Computed values

Compound	Space group	System	Theory	Remark	Result
m-Hf₀.₅Zr₀.₅O₂ (-111) slab in vacuum (P21/c, 6 cation layers)	-	Hf and Zr in alternate planes, with 2 H2O taken up on each face, doped with 2 N for O and 1 O vacancy per 44 Å² cell, dopants in the middle layers	LDA on r2SCAN+rVV10 geometries	not checked against measurements; sensitive to the arrangement of H; its sign can depend on which middle layer the dopants took	change with doping in E_vac(high) − E_vac(low), with high and low denoting the faces as ranked before doping 0.23 eV
5-layer stack of InSe in AbbA BccB CaaC BccB AbbA stacking	-	site order: bottom to top, uppercase = anion	optB86b-vdW	not checked against measurements	average electrostatic potential at the atoms of layer 2 relative to those of layer 1 (layers numbered from the bottom) 11.2 mV; average electrostatic potential at the atoms of layer 3 relative to those of layer 2 (layers numbered from the bottom) -7.7 mV; average electrostatic potential at the atoms of layer 4 relative to those of layer 3 (layers numbered from the bottom) 7.7 mV; average electrostatic potential at the atoms of layer 5 relative to those of layer 4 (layers numbered from the bottom) -11.2 mV
elementary step cyclo[CH₂CH₂CHCHCHCHCHCH]* → cyclo[CH₂CHCHCHCHCHCHCH]* + H* on η2-phase CuAl(001) with mixed Al/Cu termination (lattice setting b < c < a)	-	-	rev-vdW-DF2	this method missed its lab check	energy barrier for the surface reaction from the adsorbed initial state 1.21 eV; transition-state energy referenced to the vapor-phase reactant -1.46 eV
niobium disilicide	P6₂22	solute Li atoms, Δμi ≤ 0 and vacancy E_f ≥ 0 as the only bounds on the rich limits, no limits from other compounds	RPBE on r2SCAN geometries	not checked against measurements	equilibrium activation energy for diffusion by the interstitial mechanism, relative to its most stable site (Nb-rich limit) 3.13 eV; equilibrium activation energy for diffusion by the interstitial mechanism, relative to its most stable site (Si-rich limit) 2.62 eV
clean monoclinic HfO₂(-111) surface	-	N atom (in C2H6N; bonded to 2 C, and to Hf of the surface; N-C 1.47 Å, N-surface Hf 2.14 Å) of the adsorbed product of the step Hf(NMe2)3* → Hf(NMe2)2* + NMe2* (earlier: Hf(NMe2)4 dissociates at its bond to NMe2), at a coverage of 0.76/nm²	HSE06 ΔSCF on r2SCAN+rVV10 geometries	its lab check passed, but had no case like this; the product may have lower forms	BE(N 1s) relative to E_vac of the surface prior to adsorption (single-line experimental calibration) 403.03 eV
P-4m2 phase of GaAlAs₂ with oxygen substituted for 1.56% of its arsenic atoms (3.4×10²⁰ dopants per cm³)	-	ordered alloy, periodic array of neutral dopants, at the undoped r2SCAN lattice, site symmetry mm2, no spin-orbit coupling	LAK on r2SCAN geometries	not checked against measurements; another form is close in energy, and other methods may prefer it	VBM shift upon doping, with host-core alignment -0.029 eV; unfolded spectral weight of the valence band maximum 94 %; O character at the top of the valence band 0.4 %; VBM spin splitting (minority − majority) 0.006 eV; CBM shift upon doping, with host-core alignment 0.063 eV; unfolded weight at the conduction band edge Ec 80 %
Pd(111) surface carrying 3.8 adsorbed fluorine atoms per nm², with no termination before adsorption	-	removal of one surface atom as PdF2(g), cell area 0.79 nm²	rev-vdW-DF2//r2SCAN+rVV10	not checked against measurements; an upper bound; its electronic state is in doubt; r2SCAN+rVV10's magnetism here may be an artefact	lowest-energy removal cost among the sites examined, any ligands taken off the surface 4.05 eV
cubic yttrium oxide	-	defect pair of Al at the Y position and an O interstitial, charge 0, C1 symmetry, atom: the defect's Al, with 5 O as neighbours	DFT-r2SCAN	-	largest principal self-force constant with all other atoms frozen 19.6 eV/Å²; self-force constant along the middle principal axis with the rest of the lattice frozen 17.4 eV/Å²; on-site force constant along the softest direction (all other atoms fixed) 11.0 eV/Å²
α-alumina	R-3c	Ir at the Al position, charge +1, spin 1/2, about C3 symmetry, nucleus: Al with 6 O at 1.84 to 1.99 Å, 3.57 Å from the atom with the most spin, mean of 3 alike	DFT-HSE06	the isotropic part lacks core polarization	isotropic component of the aluminum-27 hyperfine interaction 1.44 MHz; ²⁷Al dipolar hyperfine coupling b (A∥ = a_iso + 2b) 0.70 MHz
diffusion of N along the Mo(110)–TaN(0001) coincidence boundary, with Ta-terminated WC-type TaN	-	commensurate 15:14 interface supercell, rotated 0.4°, TaN strained 1.4%/-0.7%	DFT-PBEsol	the same calculation in r2SCAN missed its lab check; an idealized interface	E_seg relative to the most stable bulk Mo site (negative = bound) -2.28 eV
initially bare NbN(100), after replacing 2.6 N per nm² by 3 Cl each	-	0.78 nm² cell	rev-vdW-DF2//r2SCAN+rVV10	-	work function 6.00 eV; change in surface work function compared with the surface before modification 2.44 eV
single Nb adatom at a triangular-microfacet step edge (B step) on the (111) face of Cu	-	-	transition-state theory on PBEsol with r2SCAN+rVV10's prefactor	the same calculation in r2SCAN+rVV10 missed its lab check on barriers; the adatom is metastable, as it's lower once it enters or rearranges the surface; functionals disagree on its spin; the prefactor is assumed, and may be tenfold off; only a scale, as the barrier is under 3 kT	push-out rate per path for descending the step at 25 °C 4.1e+11 s⁻¹; push-out rate per path for descending the step at 100 °C 5.2e+11 s⁻¹; push-out rate per path for descending the step at 250 °C 6.8e+11 s⁻¹; push-out rate per path for descending the step at 400 °C 7.9e+11 s⁻¹
GaN (10-10) slab with every top Ga bonded to one NH₂ and every top N to one H, after swapping 2.0 NH₂/nm² for F	-	reaction NH2(surface) + 1/2 F2(g) → F(surface) + 1/2 N2(g) + H2(g), cell area 0.99 nm²	RPBE//r2SCAN+rVV10	not checked against measurements	mean ΔE_rxn from zero up to this coverage -2.99 eV
reaction Sc(N(CH3)2)3* → Sc(N(CH3)2)2* + N(CH3)2* on Al/Sc-terminated Al3Sc(111) precovered with 3.4 N(CH3)2 per nm²	-	A = 2.03 nm²	rev-vdW-DF2	this method missed its lab check on clean surfaces' barriers; the layer rearranges into a higher form than its reference, and a lower one may exist; an adsorbed state may be short-lived	energy barrier for the surface reaction from the adsorbed initial state 1.02 eV
F at the CSL interface of Ru(0001) with two graphene layers	-	one solute per 0.82 nm² of interface, 13:16 surface-cell match, rotation angle 13.9°, graphene under -1% and -1% in-plane strain	r2SCAN+rVV10	not checked against measurements; an idealized interface, with no sites tried inside the graphene	free-surface segregation energy from a substitutional site in bulk Ru (negative if bound) (solute on the graphene fracture surface) -2.60 eV
Hf(HF)(NH)F* formation from Hf(NH₂)F₂* on Hf/N-terminated HfN(100)	-	-	RPBE//rev-vdW-DF2	this method puts whole depositions too far uphill	reaction energy for separately adsorbed reactants and products 2.10 eV
c-indium oxide	-	defect pair of Zn at the In position and interstitial H, In site with 6 O ligands, mean bond length 2.19 Å, net spin moment 1 μB when the charge is +1 and 0 μB when it is 0, metastable geometry at charge +1	HISS	the carrier changes its orbital on the way; the host also self-traps holes; such barriers missed their lab check, and real ones can be far lower	Marcus barrier for hole capture in charge state 0 0.04 eV
β-silicon nitride	-	defect pair of O at the N position and interstitial H, 3-fold Si-coordinated N site, mean distance 1.73 Å, total magnetic moment 0 μB for q = +2 and 1 μB for q = +1	DD-r2SCAN	one charge is never the lowest (negative U); the pair isn't bound at some charges; the carrier changes its orbital on the way; other motions may carry the capture; such barriers missed their lab check, and real ones can be far lower	nonradiative electron capture barrier in the Marcus approximation, charge state +2 before capture 0.03 eV
breakdown of Al(CH₃)₃* into Al(CH₃)₂* and CH₃* on an Ru(0001) surface carrying a preadsorbed Cl layer of 5.9 atoms per nm²	-	A = 1.02 nm²	harmonic transition-state theory on optB88-vdW//rev-vdW-DF2	the same calculation in rev-vdW-DF2 missed its lab check on clean surfaces' barriers; may be too fast, as any rise to the separated fragments isn't counted	log10 of the rate constant of the forward reaction in s⁻¹ at 200 °C 11.5; log10 of the rate constant of the forward reaction in s⁻¹ at 300 °C 11.8; log10 of the rate constant of the forward reaction in s⁻¹ at 400 °C 11.9; log10(sr) at 300 °C, with sr the reactive sticking coefficient without blocking by the layer 0.0
Si(100)-(2×1), with one H on each dimer atom	-	C atom (in C5HCuF6O2; bonded to H and 2 C) of the adsorbed product of the step Si-H* + Cu(hfac)2 → Si-Cu(hfac)* + Hhfac, coverage 0.85 per nm²	r2SCAN+rVV10	the product may have lower forms	internuclear distance of the carbon-hydrogen bond 1.08 Å; shortest C–C bond length 1.39 Å; maximum C–C bond length 1.40 Å; Δz above the uppermost heavy atom of the adsorbate-free surface 4.2 Å
aqueous-phase scission of the germanium–oxygen bond in Ge(SiH₃)₃-OH (a molecular model for SiGe) by the F⁻ ion	-	3 additional explicit water molecules, 1 M etchant, associative mechanism	ωB97M-V/SMD//B3LYP-D4	this method missed its lab check	Gibbs energy change ΔG for forming the prereaction complex from the separated reactants at 25 °C 26.9 kJ mol⁻¹; Gibbs energy change from the separated reactants to the first intermediate (adduct) at 25 °C 33.9 kJ mol⁻¹; G(INT2, adduct) − G(separated reactants) at 25 °C 73.1 kJ mol⁻¹; product-complex free energy at 25 °C, referenced to the free reactants 80.2 kJ mol⁻¹
SiCH₃ on a ScSi(010) surface terminated by both Sc and Si atoms (indexed with c < a < b)	-	-	rev-vdW-DF2	this method missed its lab check	E_form (ref. CH₄(g), SiH₄(g), H₂(g)) -0.16 eV
zirconium carbide	Fm-3m	vacancy-assisted Cr migration, substitutional on the Zr site, paired with V_Zr	optB86b-vdW on r2SCAN geometries	-	m_Cr at the TS 1.02 μ_B
ZnInGaO4	R3m	W on In's site, ordered model, charge +2, 1 unpaired electron, no free-carrier scattering, 1e20 defects/cm³, averaged over directions	HSE06 (partly with r2SCAN force constants) + T-matrix and Boltzmann transport	the same calculation in r2SCAN missed its lab check on dopants that give free carriers; the defect's scattering is probably a little low; leaves out scattering by the defect's spin or reorientation; the change in the bonds probably reaches beyond the atoms calculated; the real, disordered material conducts heat much less well	phonon thermal conductivity at 300 K with mean free paths limited to 20 nm by boundary scattering 4.90 W m⁻¹ K⁻¹; phonon thermal conductivity at 300 K with mean free paths limited to 100 nm by boundary scattering 8.08 W m⁻¹ K⁻¹; phonon thermal conductivity at 300 K with mean free paths limited to 1000 nm by boundary scattering 13.2 W m⁻¹ K⁻¹